{"formula": "YMgRu", "sg": "P-62m, no. 189", "xc": "r²SCAN", "real part of the dielectric function at 633 nm": -4.4, "imaginary part of the relative permittivity at 633 nm": 29}
{"formula": "BaCuAg", "sg": "I-4m2, no. 119", "xc": "r²SCAN", "real part of the dielectric function at 633 nm": -11, "imaginary part of the relative permittivity at 633 nm": 14}